Computed values

Compound, Case, Theory, Remark, log10(k_rev/s⁻¹) with zero-point energy correction at 125 °C, log10(k_rev/s⁻¹) with zero-point energy correction at 400 °C
oxygen vacancy near the a-HfO₂/a-In₂O₃ interface, "1.6 Å into the amorphous In2O3 from interface 2, total charge +1, reaction: H in the O vacancy → the vacancy + H on a nearby anion", HSE06 + transition-state theory with a kT/h prefactor, one path at one site in one model; an end point may not be fully relaxed; the products have a lower arrangement; not checked against measurements, 7.6, 10.0
"V_O defect in the interface region of a-SiO₂ on a-InGaZnO₄, interface model 2", "1.2 Å into the amorphous InGaZnO4 from interface 1, total charge +1, reaction: H in the O vacancy → the vacancy + H on a nearby anion", HISS + transition-state theory with a kT/h prefactor, one path at one site in one model; the products have a lower arrangement; not checked against measurements, 5.5, 8.7
Si_3≡Si• centre near the interface of SiO₂ on Si₀.₇₅Ge₀.₂₅(001) strained to Si, "0.8 Å into the Si0.75Ge0.25 from interface 2, total charge 0, reaction: Si• + NH3 → Si-NH2 + H", HISS + transition-state theory with a kT/h prefactor, "one path at one site in one model; the bonds that change differ from those named; the released atom ends up bonded, not free; the products have a lower arrangement; not checked against measurements", 2.3, 6.9
Si dangling bond back-bonded to three Si atoms near the interface of a Si(001)/SiO₂/HfO₂ stack, "0.6 Å into the Si from interface 4, the lower (001) face of Si against SiO2, total charge 0, reaction: Si-H → bare Si + H on a nearby anion", r2SCAN + transition-state theory with a kT/h prefactor, one path at one site in one model; the products have a lower arrangement; the same calculation in HSE06 missed its lab check, 10.6, 11.8
Si dangling bond backed by two Si and one Ge near the interface of the HfO₂/SiO₂ stack on Si₀.₇₅Ge₀.₂₅(001) strained to Si, "0.4 Å into the Si0.75Ge0.25 from interface 1, the upper (001) face of Si0.75Ge0.25 against SiO2, total charge +1, reaction: Si-H + H on an anion → bare Si + H2", HSE06 + transition-state theory with a kT/h prefactor, one path at one site in one model; this method missed its lab check, 1.9, 6.6
oxygen vacancy near the a-HfO₂/a-SiO₂ interface, "5.5 Å into the amorphous HfO2 from interface 1, total charge 0, reaction: the O vacancy + H2 → 2 H on its cations", HISS + transition-state theory with a kT/h prefactor, one path at one site in one model; not checked against measurements, -17.2, -4.7
SiO2 on Si(110), "Si dangling bond (backed by three Si, a centre of the Pb family) near the interface, 0.9 Å into the Si from interface 1, total charge 0, reaction: Si• + HCl → Si-Cl + H", RPBE + transition-state theory with a kT/h prefactor, "one path at one site in one model; the released atom ends up bonded, not free; not checked against measurements", -0.1, 5.5
near-interface Ge dangling bond with two Si and one Ge back-bonds at SiO₂ on strain-relaxed Si₀.₅Ge₀.₅(001), "0.9 Å into the Si0.5Ge0.5 from interface 1, total charge 0, reaction: Ge• + H2O → Ge-OH + H", r2SCAN+rVV10 + transition-state theory with a kT/h prefactor, "one path at one site in one model; the released atom ends up bonded, not free; the products have a lower arrangement; not checked against measurements", 8.5, 10.5
a regular O atom near the interface of amorphous Al2O3 on amorphous In3GaZn2O8, "2.3 Å into the amorphous In3GaZn2O8 from interface 1, total charge +1, reaction: O-H → H on another O, sought towards the channel's middle", r2SCAN + transition-state theory with a kT/h prefactor, one path at one site in one model; not checked against measurements, 1.0, 6.1
oxygen vacancy near the a-HfO₂/a-InGaZn₄O₇ interface, "1.8 Å into the amorphous HfO2 from interface 1, total charge 0, reaction: the O vacancy + H2 → 2 H on its cations", r2SCAN + transition-state theory with a kT/h prefactor, one path at one site in one model; may include a change elsewhere in the stack; not checked against measurements, -5.0, 2.6
unsaturated Ga bond with As_2O back-bonds near the interface of Al₂O₃ on cation-terminated In₀.₅Ga₀.₅As(001), "0.5 Å into the In0.5Ga0.5As from interface 2, the lower cation-terminated (001) face of In0.5Ga0.5As against Al2O3, total charge 0, reaction: Ga• + HCl → Ga-Cl + H", r2SCAN + transition-state theory with a kT/h prefactor, "one path at one site in one model; the dangling bond's spin starts on another atom; the released atom ends up bonded, not free; the products have a lower arrangement; not checked against measurements", -0.2, 5.4
Si3≡Si• dangling bond near the Al₂O₃/Si(001) interface, "0.9 Å into the Si from interface 1, the upper (001) face of Si against Al2O3, total charge 0, reaction: Si-H → bare Si + H in a nearby bond", HSE06 + transition-state theory with a kT/h prefactor, "one path at one site in one model; the atom ends bonded to another, not bare; the products have a lower arrangement; this method missed its lab check", 7.4, 9.9